Calculated properties

AlGa3InN5 in Cm, +2% uniaxial strain along [100]; SevenNet-l3i5+D3(BJ) (machine-learned potential); E_strained − E_unstrained 4.152 meV atom⁻¹; uniaxial tensile stress (negative in compression) 5.536 GPa
Zr2S3Se in P3m1; optB88-vdW; hole conductivity effective mass (directional harmonic mean) 0.308 m₀